According to PBEsol on HSE06 geometries, the complex formed by Ti at the Si position and O at the C position in 4H-carborundum (4H polytype, charge -1, spin 1/2, on the hexagonal site of C and the quasi-cubic site of Si, about Cs symmetry, nucleus: O with 2 Si at 1.68 Å and 1 Ti at 2.04 Å, part of the defect, 2.04 Å from the atom with the most spin) has a ¹⁷O isotropic hyperfine coupling constant of 4.82 MHz, a ¹⁷O dipolar hyperfine coupling T (A∥ = a<sub>iso</sub> + 2T) of 0.42 MHz and a site spin magnetisation (Voronoi-cell integration) of 0.006 electrons.
According to PBEsol on HSE06 geometries, the complex formed by Ca at the Zr position and C at the O position in monoclinic zirconium oxide (charge -1, spin 1/2, on the O site with 3 Zr at a mean 2.09 Å, about C1 symmetry, nucleus: O with 1 C at 1.44 Å and 3 Zr at 2.22 to 2.25 Å, 1.44 Å from the atom with the most spin) has a ¹⁷O isotropic hyperfine coupling constant of -4.53 MHz, a ¹⁷O dipolar hyperfine coupling T (A∥ = a<sub>iso</sub> + 2T) of -12.4 MHz, a ¹⁷O quadrupolar coupling constant C<sub>Q</sub> of -6.34 MHz and a site spin magnetisation (Voronoi-cell integration) of 0.080 electrons.
According to r2SCAN on HSE06 geometries, the complex formed by Si at the Al position and O at the N position in AlN (aluminium nitride) (charge +1, spin 1/2, about Cs symmetry, nucleus: O with 3 Al at 1.82 Å, part of the defect, 2.6 Å from the atom with the most spin) (remark: this charge is never the stable one; in a test radical the isotropic part was over 25% off the all-electron value) has a ¹⁷O isotropic hyperfine coupling constant of -159 MHz and a ¹⁷O dipolar hyperfine coupling T (A∥ = a<sub>iso</sub> + 2T) of -19.9 MHz.
According to r2SCAN on HSE06 geometries, La at the Hf position in polar orthorhombic hafnium dioxide (space group Pca2<sub>1</sub>) (charge +1, spin 1, about C1 symmetry, nucleus: O with 1 O at 2.08 Å, 2 Hf at 2.10 to 2.11 Å and 1 La at 2.31 Å, 5.23 Å from the atom with the most spin) (remark: a lower, rearranged state exists; the defect's images may have set the spin's place; the electron may be partly the host's own; in a test radical the isotropic part was over 25% off the all-electron value) has a ¹⁷O isotropic hyperfine coupling constant of -40.2 MHz and a ¹⁷O dipolar hyperfine coupling T (A∥ = a<sub>iso</sub> + 2T) of -40.8 MHz.